Computed values

compound, space group, method, average volume per atom [A^3/atom]
RbKTe, "F-43m, no. 216", GGA-PBE, 49.8